Computed values

1. Ho2Te3 (holmium(III) telluride) in No. 70: r2SCAN+rVV10 (remark: 4f levels left out) calculated band gap 0.78 eV
2. calcium uranium oxide CaU2O6 in No. 71: HSE06 calculated band gap 2.56 eV